Computed values

Within HSE06 hybrid DFT, La3SbTe2 (space group C2/c) is found to have a theoretical E<sub>g</sub> of 0.00 eV.

Within r2SCAN meta-GGA, MgNiZn3 (space group P1) is found to have a ħω_p of 4.71 eV, a v<sub>F</sub>,rms of 6.62 ×10⁵ m/s, an electrical resistivity times electron MFP of 15.7 ×10⁻¹⁶ Ω m², a ħω_p,min of 3.91 eV, a maximum plasma energy ħω_p of 5.42 eV and a ρλ product along the best axis of 12.7 ×10⁻¹⁶ Ω m².

Zr2PtGe (space group P21/m) was studied in r2SCAN meta-GGA, where its absorptive part ε<sub>2</sub> of the interband dielectric function averaged from 800 to 2500 nm equals 30.

Within r2SCAN meta-GGA, GaCoMn<sub>2</sub>C (space group P4/mmm) is found to have an absorption cross section per unit volume of a small sphere in water from 400 to 700 nm of 15 μm²/μm³ and an absorption cross section per unit volume of a small sphere in water from 700 to 1350 nm of 7.4 μm²/μm³.

Within r2SCAN+U, elpasolite-type N<sub>2</sub>H<sub>8</sub>NaFeF<sub>6</sub> is found to have an average Bader volume per Na atom of 8.3 Å^3, an average Bader volume per Fe atom of 7.0 Å^3, an average Bader volume per N atom of 14.7 Å^3, an average Bader volume per H atom of 2.3 Å^3 and an average Bader volume per F atom of 15.3 Å^3.

Within HSE06 hybrid DFT, Ir<sub>3</sub>RhFe<sub>4</sub> (space group Pmmm) is found to have a theoretical E<sub>g</sub> of 0.00 eV.

C<sub>8</sub>H<sub>8</sub>N<sub>2</sub>S (space group P-1) was studied in r2SCAN+rVV10, where its per-atom electron population of the occupied S(3p) states equals 3.6 and its band center ε_3p − E<sub>VBM</sub> of occupied S states equals -3.71 eV.

Pt<sub>2</sub>YLa<sub>2</sub> (space group P4/mbm) was studied in r2SCAN meta-GGA, where its N_5d(E<sub>F</sub>) of La in states/(eV·La atom) equals 1.28, its N_4f(E<sub>F</sub>) of La in states/(eV·La atom) equals 0.14, its N_4d(E<sub>F</sub>) of Y in states/(eV·Y atom) equals 1.32 and its N_5d(E<sub>F</sub>) of Pt in states/(eV·Pt atom) equals 0.17.

Within r2SCAN meta-GGA, V3GeN (space group Cmcm) is found to have a free-carrier plasma energy without interband screening of 3.51 eV, an unscreened plasma energy (minimum over polarisation directions) of 3.35 eV, a first (lowest) plasmon energy of 20.09 eV, a localized surface plasmon resonance quality factor −ε<sub>1</sub>/ε<sub>2</sub> at 633 nm of 0.20, a solar absorptance of an opaque sample of 40 % and a daylight transmission at 10 nm thickness of 22 %.

Within r2SCAN meta-GGA, Tl2Ra3O6 (space group I4/mmm) is found to have an E<sub>form</sub> of -1.85 eV per atom.

Within r2SCAN+rVV10, Sr4Te2SeS (space group P2/m) is found to have an electric field gradient V<sub>zz</sub> at Se of -2.73 ×10²¹ V/m², a selenium electric field gradient (EFG) asymmetry parameter of 0.35, an electric field gradient V<sub>zz</sub> at S of -1.11 ×10²¹ V/m², a sulfur electric field gradient (EFG) asymmetry parameter of 0.38, a magnitude of the S quadrupole coupling constant of 1.86 MHz and a highest S NQR frequency of 0.950 MHz.

Cu<sub>2</sub>CaF<sub>8</sub> (space group I422) was studied in r2SCAN meta-GGA, where its convex hull distance ΔE<sub>hull</sub> equals 75 meV atom⁻¹, its cohesive energy E<sub>c</sub> equals 3.83 eV per atom and its mass per unit volume equals 3.66 g cm⁻³.

Within r2SCAN+rVV10, Sn<sub>2</sub>CaK<sub>2</sub>S<sub>4</sub> (space group C2/m) is found to have a m*<sub>e</sub> (∥ layers) of 0.37 m_e, an electron effective mass m<sub>n</sub>* (density of states) of 1.1 m_e, an effective density of states for electrons at room temperature of 2.8e+19 per cm³, a ΔE to next CB of 0.84 eV, a m<sub>h</sub>* of 0.93 m_e and an effective hole mass in the layer plane of 1.0 m_e.

RbCsH<sub>2</sub> (space group P4/mmm) was studied in r2SCAN+rVV10 shifted to the HSE06 gap, where its photon energy hν at the 1 per micron onset of direct absorption equals 3.23 eV, its theoretical absorption onset energy minus bandgap equals 0.18 eV, its photon energy hν at the 10 per micron onset of direct absorption equals 4.03 eV, its direct contribution to the absorption coefficient at 589 nm equals 0.00 per μm and its ideal solar cell efficiency η (thickness L = 0.5 μm, direct absorption) equals 2.9 %.

Within r2SCAN meta-GGA, Ir<sub>3</sub>HfSc<sub>2</sub> (space group P4/mmm) is found to have an average Bader volume per Sc atom of 9.7 Å^3, an average Bader volume per Hf atom of 11.9 Å^3 and an average Bader volume per Ir atom of 23.5 Å^3.

Within r2SCAN+rVV10, SnTiSe<sub>4</sub> (space group P2/m) is found to have an average Bader volume per Ti atom of 9.8 Å^3, an average Bader volume per Sn atom of 16.5 Å^3 and an average Bader volume per Se atom of 30.4 Å^3.